DFT results

r2SCAN+U run on V2SiB2O10 in #5 finished: formation enthalpy = -2.55 eV atom⁻¹
hybrid DFT (HSE06) run on La2ZnO4 in #62 finished: formation enthalpy = -2.93 eV atom⁻¹
r2SCAN+D4 run on Cu3AuAs in #129 finished: formation enthalpy = 0.08 eV atom⁻¹
DFT (r2SCAN) run on LiGe in #141 finished: formation enthalpy = -0.26 eV atom⁻¹
DFT (r2SCAN) run on ZnGa in #109 finished: formation enthalpy = 0.07 eV atom⁻¹
DFT (r2SCAN) run on SiB in #194 finished: formation enthalpy = 0.74 eV atom⁻¹
DFT-LDA run on TiNb4Al in #123 finished: formation enthalpy = -0.09 eV atom⁻¹
DFT (r2SCAN) run on Sc3SeS2 in #164 finished: formation enthalpy = -2.01 eV atom⁻¹
r2SCAN+rVV10 run on MnTaTe in #216 finished: formation enthalpy = -0.01 eV atom⁻¹
DFT (r2SCAN) run on La2Hf2O5S2 in I4/mmm finished: formation enthalpy = -3.45 eV atom⁻¹
DFT (r2SCAN) run on CsAlO2 in I41/amd finished: formation enthalpy = -2.66 eV atom⁻¹
DFT (r2SCAN) run on ZrO(SeO3) in #62 finished: formation enthalpy = -2.26 eV atom⁻¹